Simulation summary

- clean tungsten (110) surface, triethylaluminium adsorbed on a full inhibitor layer of aniline (bound by aniline → C6H6N* + ½ H2; 2.0 per nm²), 1.48 nm² cell: optB88-vdW//r²SCAN+rVV10 (remark: not checked against measurements; the inhibitors move aside, over an unknown barrier) molecular adsorption energy (negative if bound) -2.03 eV
- amorphous Si3N4 with surface densities of 4.3 NH2 and 4.3 NH per nm², bis(2,4-dimethylpentadienyl)ruthenium adsorbed on a full inhibitor layer of acetylacetone (enol) (bound by Hacac + NH2* → C5H7O2* + NH3; 3.4 per nm²), 1.16 nm² cell: rev-vdW-DF2//r²SCAN+rVV10 (remark: not checked against measurements; one patch of a glass that a learned potential made; the slab has a lower form) molecular adsorption energy (negative if bound) -0.61 eV
- clean ruthenium (0001) surface, tricarbonyl(1,3-cyclohexadiene)ruthenium adsorbed on a full inhibitor layer of (dimethylamino)trimethylsilane (bound by SiMe3(NMe2) → SiC5H14N* + ½ H2; 1.9 per nm²), 1.57 nm² cell: rev-vdW-DF2//r²SCAN+rVV10 (remark: not checked against measurements; it binds more strongly between the inhibitors) molecular adsorption energy (negative if bound) -0.37 eV
- methylated amorphous SiO2 as a model for SiOCH, with 2.8 Si–CH3 nm⁻² and 1.4 OH nm⁻², H2O adsorbed on a full inhibitor layer of acetic acid (bound by AcOH + OH* → C2H3O2* + H2O; 0.7 per nm²), 1.45 nm² cell: r²SCAN+rVV10 (remark: this method missed its lab check on layers' densities and losses; one patch of a glass that a learned potential made; the slab may have a lower form) molecular adsorption energy (negative if bound) -0.52 eV
- amorphous Al2O3 with 7.2 OH per 100 Å² of surface, tetrakis(dimethylamido)molybdenum adsorbed on a full inhibitor layer of aniline (bound by aniline + OH* → C6H6N* + H2O; 4.5 per nm²), 1.11 nm² cell: optB88-vdW//r²SCAN+rVV10 (remark: not checked against measurements; one patch of a glass that a learned potential made; the slab has a lower form) molecular adsorption energy (negative if bound) -0.87 eV
- clean (100) surface of TiN, tricarbonyl(1,3-cyclohexadiene)ruthenium adsorbed, 1.16 nm² cell: rev-vdW-DF2//r²SCAN+rVV10 (remark: not checked against measurements) molecular adsorption energy (negative if bound) -1.10 eV
- amorphous HfO2 with 6.7 OH per 100 Å² of surface, H2O adsorbed on a full inhibitor layer of trichloro(propyl)silane (bound by Si(nPr)Cl3 + H* → SiC3H7Cl2* + HCl; 2.5 per nm²), 1.19 nm² cell: optB88-vdW//r²SCAN+rVV10 (remark: r2SCAN+rVV10 missed its lab check on layers' densities and losses; one patch of a glass that a learned potential made) molecular adsorption energy (negative if bound) -0.71 eV
- clean molybdenum (110) surface, Mo(CO)6 adsorbed on a full inhibitor layer of trimethoxy(phenyl)silane (bound by SiPh(OMe)3 → SiC9H13O3* + ½ H2; 1.3 per nm²), less one molecule per cell,, 1.54 nm² cell: rev-vdW-DF2//r²SCAN+rVV10 (remark: not checked against measurements; the adsorbed molecule has taken so much charge that it has all but reacted) molecular adsorption energy (negative if bound) -4.83 eV